First-principles data

rev-vdW-DF2 predicts that AlB3N2Sb2 in Pmm2 has a formation energy of 0.32 eV/atom.
PBEsol gives SnSi3C4 in P3m1 a formation energy of 0.11 eV/atom.
r²SCAN gives CInScZr in P-6m2, no. 187 a formation energy of -0.78 eV/atom.
LDA predicts that GaHPbSn in P3m1, no. 156 has a formation energy of 0.12 eV/atom.
PBE gives AgMo4 in Fmmm, no. 69 a formation energy of 0.19 eV/atom.
rSCAN predicts that ordered W0.25Mo0.75Se2 in P-6m2, no. 187 (remark: doubtful: it includes the strain energy of another functional's geometry) has a formation energy of -0.71 eV/atom.
PBE predicts that Br2GeIRb in P4/mmm, no. 123 has a formation energy of -1.08 eV/atom.
r²SCAN gives C4Hf2NbTa in Pmmm, no. 47 a formation energy of 0.02 eV/atom.
revPBE gives Ge6Pb5Sn in P-4m2, no. 115 a formation energy of 0.19 eV/atom.
PBEsol predicts that Ag2AlCo in P3m1, no. 156 has a formation energy of 0.04 eV/atom.
MACE-MPA-0 (machine-learned potential) predicts that AuCd2 in I4/mcm, no. 140 has a formation energy of -0.14 eV/atom.
PBE+D3(BJ) gives CdClS in P21/m, no. 11 a formation energy of -0.75 eV/atom.